| crystal | space group | theory | theoretical onset above band gap [eV] | onset of direct absorption at 10 per μm [eV] | direct absorption at 589 nm [per μm] | efficiency of an ideal solar cell 0.5 μm thick by direct absorption [%] |
|---|---|---|---|---|---|---|
| Li2UMoO6 | P1 | r2SCAN+U shifted to the HSE06 gap | 0.14 | 2.10 | 11 | 26.6 |